Calculated properties

Compound & Symmetry & System & Theory & Remark & Substitution energy [eV] \\
\hline
Sn$_2$Ge$_3$ & C2 & substitutional antimony impurity at the tin site (next to 2 Ge and 2 Sn), 1 in 12 & LDA & doubtful: it includes the strain energy of another functional's geometry & 0.58 \\
Ru$_2$Pt$_5$AgAl$_7$ & Cm & substitutional silicon impurity at the aluminum site (site 4 of 7), 1 in 21 & PET-MAD-S 1.6 (machine-learned potential) & - & 0.07 \\
cubic magnesium germanide & - & substitutional rhenium impurity at the magnesium site, 1 in 16 & PBEsol & doubtful & 3.33 \\
In$_8$Te$_3$Se$_3$S$_2$ & Pm & substitutional gallium impurity at the indium site (site 7 of 8), 1 in 16 & SOGGA11 & doubtful: it includes the strain energy of another functional's geometry & 0.13 \\
Mg$_3$Zn$_5$Se$_4$Te$_4$ & Pm & substitutional lithium impurity at the zinc site (site 1 of 5), 1 in 10 & vdW-DF3-opt2 & doubtful: it includes the strain energy of another functional's geometry & -0.23 \\
PtTe2 & - & Sn substituting for Pt in a sheet, 1 in 12 & HSE06 & - & 1.00 \\
alpha-nickel molybdate & - & substitutional iron impurity at the nickel site (site 2 of 2), 1 in 4 & PBEsol & - & -0.61 \\
Sc$_2$CdSnO$_6$ & R3 & substitutional titanium impurity at the scandium site (site 2 of 2), 1 in 8 & PET-OMat-S (machine-learned potential) & - & 1.25 \\